compound & case & method & remark & result \\
\hline
amorphous hydrogenated silicon carbonitride (a-SiCN:H) containing 39 at.% hydrogen (Si36N22C28H54 model) & reaction Si-H + CH3OH → Si-OCH3 + H2 of one molecule with one Si-H bond, at one 1.49 Å bond picked for a low product, with the attacked Si bonded to 1 H, 1 N and 2 C, and the leaving H to 1 Si, before the molecule comes & r2SCAN+rVV10 & the glass is a bond-switching model & q_Bader(attacked Si) 2.83 e; Bader charge on the leaving H atom -0.68 e \\
porous organosilicate glass (SiCOH) with two methyl groups to three Si (modelled as Si27C18O45H54) & reaction Si-O + HF → Si-F + H-O of one molecule with one Si-O bond, at one 1.62 Å bond picked as typical, with the attacked Si bonded to 3 O and 1 C, and the leaving O to 2 Si at an angle of 141° to the bond, in the product & r2SCAN+rVV10 & the glass is a bond-switching model & q_Bader(attacked Si) 3.15 e; Bader charge on the leaving O atom -1.48 e; QTAIM charge of the molecule's F atom -0.85 e; q_Bader(transferred H) 0.67 e \\